First-principles data

We ran ωB97X-D3(BJ) on the product complex of the gas-phase protolysis Rh(CH2CHCHCH2)Cp + CH3OH → Rh(CH2CHCHCH2)(CH3O) + CpH (singlet) and found that its H-C internuclear distance for the bond formed in going from reactants to products is 1.10 Å and its H-C Mayer bond order (bond formed by the reaction) is 0.93. When Cu_i-Sc_Hf in monoclinic HfO2 (charge 0, atom: Sc with 7 O at 2.06 to 2.40 Å and 1 Cu at 2.44 Å, part of the defect) is calculated with r²SCAN, the net Bader charge on Sc in the ground state is 2.05 e. We ran transition-state theory on RPBE//r2SCAN+rVV10 on the etch step NF3(g) → F (on 1 Zn) + NF2 (on 1 S) (NF3 breaking its N-F bond) on bare zinc-blende ZnS(110) (1.22 nm² cell) (remark: not checked against measurements) and found that its log10 of the rate per empty site in s⁻¹ for gas-phase reactant at 1 Torr crossing the barrier at 25 °C is -9.8, its log10 of the rate per empty site in s⁻¹ for gas-phase reactant at 1 Torr crossing the barrier at 250 °C is -4.9 and its log10 of the rate per empty site in s⁻¹ for gas-phase reactant at 1 Torr crossing the barrier at 600 °C is -2.0. When F_i-C_Ge in Ge (at the measured lattice, charge -1, C2v symmetry, local vibrational mode: the highest of 3) is calculated with r²SCAN (remark: the cell may be too small), the vibrational frequency in the harmonic approximation is 555 cm⁻¹, the vibrational wavenumber in the harmonic approximation using a cell with 64 sites and a single k point is 558 cm⁻¹ and the harmonic frequency with ¹³C substituted for ¹²C at the defect C atom is 535 cm⁻¹. When the removal of one surface atom as CCl2(g) on Cl-covered diamond(100) at 7.9 Cl atoms/nm², starting from the clean (2×1) symmetric-dimer surface (periodic surface cell, 1.01 nm² in area) is calculated with RPBE//r2SCAN+rVV10 (remark: not checked against measurements; an upper bound; its electronic state is in doubt; r2SCAN+rVV10's magnetism here may be an artefact), the E_removal (easiest site found, any ligands from the surface) is 6.58 eV. When the reaction As(CH3)3(g) → As(CH3)2* + CH3* (dissociative adsorption; As(CH3)2 goes to the Sb atom and CH3 to the Ga atom) at two bonded surface atoms (bare Ga and bare Sb) on clean GaSb(110) (1.58 nm² cell) is calculated with transition-state theory on HSE06-D3(BJ)//r2SCAN+rVV10 (remark: r2SCAN+rVV10 missed its lab check on barriers; a lower path may exist; one fragment hasn't reached its own site), the base-10 logarithm of the per-site rate (s⁻¹, per free site) of barrier crossing from the gas at 1 Torr and 400 °C is -8.3, the base-10 logarithm of the per-site rate (s⁻¹, per free site) of barrier crossing from the gas at 1 Torr and 550 °C is -6.5, the base-10 logarithm of the per-site rate (s⁻¹, per free site) of barrier crossing from the gas at 1 Torr and 700 °C is -5.3, the log10[k(400 °C)/s⁻¹], starting from the adsorbed state is -6.0, the log10[k(550 °C)/s⁻¹], starting from the adsorbed state is -2.6 and the log10[k(700 °C)/s⁻¹], starting from the adsorbed state is -0.2. We ran ωB97X-D3(BJ) on the entrance-channel complex of the gas-phase W(NH2)3F3 + NH3 → W(NH2)4F2 + HF protolysis (multiplicity = 1) and found that its S_rel (298 K, 1 bar, separated reactants as zero) is -142.8 J/(mol K) and its sum of Hirshfeld atomic charges Σq over the fragment from reactant 1 is -0.24 e. When Mg_Si in ZrSi2 (Cmcm) (most favorable crystallographically distinct site) is calculated with RPBE on r2SCAN geometries (remark: not checked against measurements), the defect formation energy of dissolved Mg, chemical potentials fixed by bulk Mg and bulk Si is 0.61 eV. We ran HSE06-D3(BJ)//r2SCAN+rVV10 on the reaction Ga-O-H* + SiCl4 → Ga-O-SiCl3* + HCl (next cycle's ligand exchange; following O-H* + GaMe3 → O-GaMe2* + CH4 and then O-GaMe2* + H2O → O-GaMe(OH)* + CH4 and then O-GaMe(OH)* + H2O → O-Ga(OH)2* + CH4; the grafted Ga is bonded to one O and one OH of the surface) on α-cristobalite SiO2(101) with 4.9 single silanols per nm² (1.63 nm² cell) (remark: r2SCAN+rVV10 missed its lab check on barriers; a lower path may exist; the saddle covers only part of the step; the starting surface has a lower form) and found that its activation energy from the adsorbed state is 0.48 eV, its transition-state energy relative to the separated reactants is -0.10 eV, its reverse barrier from the adsorbed products is 0.91 eV and its maximum rise in energy from any state to a later one on the full reaction and desorption profile is 0.48 eV. When the reaction Ir(MeCp)(chd)* + O* → Ir(cyclo[CH2CHCHCHCHCH])(MeCp)* + OH* on Ir(211) precovered with 7.7 O per nm² (1.82 nm² cell, chd: 1,3-cyclohexadiene) is calculated with optB88-vdW//rev-vdW-DF2 (remark: the same calculation in rev-vdW-DF2 missed its lab check on clean surfaces' barriers; the barrier may be far too high, as the path may not begin at the reactant's lowest pose; it binds differently on the clean surface; the clean surface's cell may differ in width), the transition-state destabilization relative to the clean surface, both energies referenced to the gas (positive = less stable) is 3.41 eV. We ran GGA-PBEsol on randomly placed Ta atoms on Rh sites in Rh (Fm-3m) (5.8 per 100 lattice sites) and found that its volumetric mass density is 13.1 g/cm3 and its ΔV/V0 vs. the defect-free crystal with equal site count (uncertainty ≥ 0.5 percentage points) is 1.5 %. When the band of the antisymmetric Si-Cl stretch of Cl bonded to Si (one mode per cell) at the reacting site after the step N-H* + SiHCl3 → N-SiHCl2* + HCl on β-Si3N4(0001) with 6.0 NH2/nm² and 6.0 NH/nm² (computational cell 1.5 nm² in area) is calculated with r2SCAN+rVV10 (remark: not checked against measurements; the product may have lower forms; less sure, as it couples to atoms that were held), the surface-normal component of the infrared intensity per cell is 22 km/mol. We ran r²SCAN on an B interstitial located at the Sigma 5 (310)[001] symmetric tilt boundary in fluorite CoSi2 (solute in its most stable interstitial site, area per solute 0.89 nm²) (remark: not checked against measurements; it's nearly two separate defects in one place) and found that its segregation energy from its most stable form, which pushes one Co off its site into an interstice, in bulk CoSi2 (negative if bound) is -1.08 eV. We ran HSE on Be_Ga-Al_Ga in monoclinic Ga2O3 (charge 0, spin 1/2, on the Ga site with 4 O at a mean 1.84 Å and the Ga site with 6 O at a mean 2.00 Å, about C1 symmetry, nucleus: Ga with 6 O at 1.92 to 2.08 Å, 2.08 Å from the atom with the most spin, the higher in isotropic coupling's size of 2 such) (remark: the isotropic part lacks core polarization) and found that its Fermi contact term for ⁶⁹Ga is -52.6 MHz and its Ga-69 dipolar hyperfine constant A_dip (A∥ = A_iso + 2A_dip) is -0.91 MHz. We ran r²SCAN on Ga_As-Be_Ga in GaAs (charge +1, atom: Be with 3 As at 2.21 to 2.22 Å and 1 Ga at 2.79 Å, part of the defect) (remark: the ground state's spin is unsure) and found that its net Bader charge on Be in the ground state is 1.50 e. When N_i-P_Si in 4H-SiC (4H polytype, charge +1, C1 symmetry, local vibrational mode: the highest of 4, mainly a stretch of C-N) is calculated with r²SCAN, the vibrational frequency in the harmonic approximation is 1366 cm⁻¹, the harmonic vibrational frequency with the defect's ¹⁴N replaced by ¹⁵N is 1344 cm⁻¹ and the harmonic LVM frequency ω with ¹³C instead of ¹²C at one C neighbor 1.36 Å from the defect N atom is 1338 cm⁻¹.